First-principles data

HSE06 gives Sr2Zn4Mn2As2Te5 in I-4m2 a theoretical least direct gap of 1.70 eV and a theoretical band gap with spin-orbit coupling of 1.58 eV. r²SCAN+DMFT at 600 K, paramagnetic gives NiO₃Pd in Cmmm (double counting: following, bands: r2scan, kelvin: 600) a paramagnet's gap by DMFT of 0.0 eV, a paramagnet's largest lasting local moment along one axis by DMFT of 0.72 μB and a largest instantaneous local moment along one axis by DMFT of 1.27 μB. r²SCAN+rVV10 gives Bi2SnS5 in R-3m a formation energy of -0.35 eV per atom. r²SCAN+U predicts that Fe₁₅O₂₄Sc in R3̄ has a shear modulus of 83 GPa and a Young's modulus of 219 GPa. Boltzmann equation in PET-MAD, on a structure that the potential relaxed and DFT didn't predicts that Ca₄MgPdSi₂ in I4/mcm (temperature: 300) (remark: without scattering by electrons; metallic, and in good metals electrons carry most of the heat; the lattice part leaves out scattering by electrons, so may be too high) has a mean lattice thermal conductivity at 300 K by the Boltzmann equation in a learned potential of 2.65 W/(m K), a lattice thermal conductivity in its best direction at 300 K by the Boltzmann equation in a learned potential of 4.22 W/(m K), a lattice thermal conductivity in its worst direction at 300 K by the Boltzmann equation in a learned potential of 1.86 W/(m K), a ratio of the best direction's lattice thermal conductivity to the worst's at 300 K by the Boltzmann equation in a learned potential of 2.27, a mean lattice thermal conductivity with one isotope of each element at 300 K by the Boltzmann equation in a learned potential of 2.79 W/(m K) and a lattice thermal conductivity along a at 300 K by the Boltzmann equation in a learned potential of 1.86 W/(m K). r²SCAN+rVV10 gives ScB3S6 in P-6 a density of 2.11 g/cm³, an energy above competing phases of 137 meV/atom and a cohesive energy of 4.93 eV/atom. r²SCAN predicts that BaMnN₃Ta in P2₁/c has a largest atomic moment of 3.66 μB, a magnetisation of 0.00 T and a lead of parallel spins over the best other order of -126 meV per magnetic atom. optB86b-vdW gives AgF₈Sb in P1̄ a magnetic moment of 0.00 μB per atom.